compound & case & theory & remark & O K-edge absorption intensity at the top of peak 1 of 2 (as a cross section) [Mb] & peak absorption cross section at the oxygen K edge (2nd peak out of 2) [Mb] \\
\hline
amorphous multicomponent oxide with In, Ga and Zn cations in a mole ratio of 1:3:6 & O atom (neighbours Zn at 1.95 Å (which has 4 O), Ga at 1.96 Å (3 O), Zn at 1.98 Å (4 O), In at 2.21 Å (5 O); 3.21 Å from the defect) at an O vacancy (charge 0; the missing O was bonded to 1 Ga and 2 Zn; nearest metals Zn at 1.3 Å, Ga at 1.6 Å, Ga at 2.8 Å, Zn at 2.9 Å and Zn at 3.4 Å), 1 eV line broadening, absolute energy scale set by the measured peak of ZnO & r²SCAN with a full core hole & not checked against measurements; a learned potential made the glass & 1.03 & 1.03 \\